compound & symmetry & system & functional & remark & result \\
\hline
trigonal BiCr$_2$Te$_6$ & P$\bar{3}$1m & spins alternating (0001) planes & DFT-PBEsol & - & near-Fermi-level density of states (DOS, window half-width ≈ 0.4 eV) 0.436 states/eV per atom; max. atomic spin moment m$_s$ 2.816 μ_B; ΔE vs. ferromagnetic start -46.23 meV per Cr atom \\
hexagonal Co$_3$Mn$_2$Si & P6$_3$/mmc & - & HSE12s & - & near-Fermi-level density of states (DOS, window half-width ≈ 0.4 eV) 0.341 states/eV per atom; spin polarisation in the vicinity of the Fermi level -18.69 %; max. atomic spin moment m$_s$ 4.423 μ_B \\
rhombohedral Nb$_3$HfO$_8$ & R$\bar{3}$m & -1% biaxial strain in the (0001) plane & DFT-PBEsol & - & near-Fermi-level density of states (DOS, window half-width ≈ 0.4 eV) 0.756 states/eV per atom; strain energy per atom 2.040 meV/atom; avg. in-plane stress (+ = tension) -2.311 GPa \\
monoclinic C₄H₁₂AuN₂O₆ & C2/c & - & vdW-DF-C09 & - & near-Fermi-level density of states (DOS, window half-width ≈ 0.4 eV) 0.110 states/eV per atom \\
TaMoSi2C4 & P3m1 & P3m1 order with 40% unlike pairs & DFT-HSE06 & - & near-Fermi-level density of states (DOS, window half-width ≈ 0.4 eV) 0.289 states/eV per atom \\
trigonal Pt$_3$ZrSe$_5$Te$_3$ & P3m1 & - & r2SCAN+rVV10 & - & near-Fermi-level density of states (DOS, window half-width ≈ 0.4 eV) 0.294 states/eV per atom \\
tetragonal Zn$_4$CuCaBaGe$_3$ & P$\bar{4}$m2 & +3% biaxial strain in the (001) plane & DFT-HSE06 & - & near-Fermi-level density of states (DOS, window half-width ≈ 0.4 eV) 0.283 states/eV per atom; strain energy per atom 8.043 meV/atom; avg. in-plane stress (+ = tension) 1.978 GPa \\
trigonal HfCr$_4$Se$_8$ & P$\bar{3}$m1 & - & DFT (LDA) & - & near-Fermi-level density of states (DOS, window half-width ≈ 0.4 eV) 0.506 states/eV per atom; spin polarisation in the vicinity of the Fermi level 43.78 %; max. atomic spin moment m$_s$ 2.632 μ_B \\
orthorhombic Mo$_{13}$Nb$_3$ & Amm2 & - & DFT (LDA) & doubtful & near-Fermi-level density of states (DOS, window half-width ≈ 0.4 eV) 0.522 states/eV per atom \\
rhombohedral Pd$_2$Co$_3$ & R$\bar{3}$m & no spin & DFT-PBEsol & - & near-Fermi-level density of states (DOS, window half-width ≈ 0.4 eV) 2.308 states/eV per atom \\
monoclinic Pd$_4$ZrHf$_3$Ge$_4$ & Cm & +1% uniaxial strain along [100] & DFT-PBEsol & - & near-Fermi-level density of states (DOS, window half-width ≈ 0.4 eV) 0.267 states/eV per atom; strain energy per atom 0.871 meV/atom; uniaxial tensile stress (negative in compression) 1.656 GPa \\
monoclinic Zn$_4$IrMn & C2/m & +1.5% uniaxial strain along [100], other dimensions held & DFT-PBEsol & - & near-Fermi-level density of states (DOS, window half-width ≈ 0.4 eV) 0.358 states/eV per atom; max. atomic spin moment m$_s$ 3.543 μ_B; strain energy per atom 2.214 meV/atom; uniaxial tensile stress (negative in compression) 3.490 GPa \\
orthorhombic Al$_6$N$_3$P$_2$As & Pmm2 & - & DFT-r2SCAN & - & near-Fermi-level density of states (DOS, window half-width ≈ 0.4 eV) 0.131 states/eV per atom \\
triclinic C$_{10}$H$_8$Br$_2$F$_2$Sb$_2$Ni & P$\bar{1}$ & on the lattice of C10H8Br2F2Sb2Pt & BEEF-vdW & - & near-Fermi-level density of states (DOS, window half-width ≈ 0.4 eV) 0.147 states/eV per atom; spin polarisation in the vicinity of the Fermi level -13.98 %; max. atomic spin moment m$_s$ 0.614 μ_B \\
trigonal Ti$_2$TaPb$_3$O$_9$ & P$\bar{3}$m1 & - & DFT (LDA) & - & near-Fermi-level density of states (DOS, window half-width ≈ 0.4 eV) 0.246 states/eV per atom \\
trigonal Pt$_3$Ti$_2$S$_4$Se$_6$ & P3m1 & at 4 GPa & mBEEF & - & near-Fermi-level density of states (DOS, window half-width ≈ 0.4 eV) 0.306 states/eV per atom \\